DFT results

r2SCAN meta-GGA gives the F_O–N_O complex in β-Ga2O3 (space group C2/m) (charge 0, on the O site with 3 Ga at 1.84 to 1.94 Å and the O site with 4 Ga at 1.87 to 2.07 Å) (remark: such values missed their lab check, which had only other elements) a ΔE_B(Ga 2p) relative to the perfect crystal (initial state, mean of 2 atoms 1.6 Å from the defect centre) of 0.04 eV, a Ga 2p XPS binding energy shift from the pristine host (initial-state approximation, one atom 2.6 Å away from the defect center) of -0.28 eV, an initial-state Ga 2p ΔBE referenced to the defect-free host (1 atom, distance to defect center 3.1 Å, algebraic minimum over 2 nonequivalent sites at that distance) of -0.30 eV and an initial-state Ga 2p core-level binding energy shift relative to the pristine crystal for an atom 3.1 Å from the defect center (higher value of 2 inequivalent site types at that distance) of 0.52 eV.

r2SCAN meta-GGA gives the point defect S_O in InGaZnO4 (indium gallium zinc oxide) (space group P2/m) (Ga and Zn ordered in rows, charge 0, on the O site with 1 Ga at 1.94 Å and 3 In at 2.21 to 2.23 Å) (remark: such values missed their lab check, which had only other elements) a Ga 2p XPS binding energy shift from the pristine host (initial-state approximation, one atom 2.2 Å away from the defect center) of 0.25 eV and a ΔE_B(In 3d) relative to the perfect crystal (initial state, mean of 3 atoms 2.5 Å from the defect centre) of 0.12 eV.